DFT results

We ran r2SCAN on an In atom (bonded to 5 O; 2.71 Å from the defect) at interstitial H (charge -1; as a hydroxyl; nearest metals Ga at 2.5 Å, In at 2.7 Å, Zn at 3.0 Å, In at 3.4 Å and In at 3.5 Å) in amorphous InGaZnO4 (cooled at 270 K/ps) (remark: not checked against measurements; a learned potential made the glass; it may ionize in a larger cell; metals trap two of the electrons, and in HSE06 such forms are almost never as stable as charge +1; without the cell's charged background, about 0.2 eV higher per unit of positive charge; with the core hole its sign may differ) and found that its In 1s BE shift (initial state only) vs. mean In BE of the defect-free film is 0.15 eV and its initial-state In 1s core-level shift (CLS) from the same atom's binding energy in the pristine structure is 0.18 eV.